Calculated properties

A substitutional W impurity at the Si site in 4H-carborundum (4H polytype, charge 0, spin 1, on the quasi-cubic site of Si, about C3v symmetry, nucleus: Si with 4 C at 1.87 to 1.91 Å, 3.03 Å from the atom with the most spin, mean of 3 alike) was studied in HSE, where its net unpaired spin inside the atomic Voronoi polyhedron equals 0.022 electrons, its PAW-sphere s spin population of the atom equals 0.007 electrons, its site-projected net spin of p character (PAW sphere) equals 0.007 electrons and its N_d↑ − N_d↓ in the atom's PAW sphere equals 0.003 electrons.
Within DD-PBE0 on HSE06 geometries, the N–Pt complex (N_Si–Pt_Si) in elemental silicon (charge 0, spin 1/2, about C1 symmetry, nucleus: Si with 4 Si at 2.35 to 2.36 Å, 5.98 Å from the atom with the most spin) (remark: this charge is never the stable one) is found to have a net unpaired spin inside the atomic Voronoi polyhedron of 0.031 electrons.
A substitutional Re impurity at the Si site in α-quartz silicon dioxide [P3221] (charge -1, spin 2, about C2 symmetry, nucleus: Si with 4 O at 1.58 to 1.63 Å, 3.18 Å from the atom with the most spin, mean of 2 alike) was studied in DD-PBE0 on HSE06 geometries (remark: the ground state is unsure), where its net unpaired spin inside the atomic Voronoi polyhedron equals 0.009 electrons.
The La–vacancy complex (La_Hf–V_O) in monoclinic hafnium dioxide (charge 0, spin 1/2, on the O site with 3 Hf at a mean 2.08 Å, about C1 symmetry, nucleus: Hf with 7 O at 2.03 to 2.26 Å, 3.52 Å from the atom with the most spin) was studied in DD-PBE0 on HSE06 geometries, where its net unpaired spin inside the atomic Voronoi polyhedron equals 0.005 electrons.
A substitutional Ti impurity at the Si site in beta-trisilicon tetranitride [P63/m] (charge -1, spin 1/2, about Cs symmetry, nucleus: Si with 4 N at 1.73 to 1.74 Å, 4.58 Å from the atom with the most spin) was studied in DD-PBE0 on HSE06 geometries, where its net unpaired spin inside the atomic Voronoi polyhedron equals 0.002 electrons.